Simulation summary

* Pd2Si (dipalladium silicide) (space group P-62m), 0.2 atomic percent excess palladium: r2SCAN + transition-state theory with r2SCAN vibrations (remark: this method missed its lab check on diffusion in compounds; the vibrations may not be converged with the k-points; the crystal distorts easily, so it may depend on the cell; may be far off, as the crystal is nearly unstable; a lower path may exist) base-10 logarithm of the in-plane (basal) diffusion coefficient of Pd for net transport rather than tracer motion, in cm²/s, at 100 °C -12.5, base-10 logarithm of the in-plane (basal) diffusion coefficient of Pd for net transport rather than tracer motion, in cm²/s, at 300 °C -10.4, base-10 logarithm of the in-plane (basal) diffusion coefficient of Pd for net transport rather than tracer motion, in cm²/s, at 400 °C -9.8, D0,⟂c(Pd), net-transport diffusion coefficient, not tracer 3e-07 cm²/s